We ran r2SCAN+D3(BJ) on ordered K1.5Rb1.5Bi in P-6m2, #187 (remark: doubtful: it includes the strain energy of another functional's geometry) and found that its heat of formation is -0.49 eV atom⁻¹.
When V2S3Se in P-6m2 (+1.5% biaxial strain in the (0001) plane) is calculated with PBE+D3(BJ), the mean atomic volume is 17.5 Å^3/atom.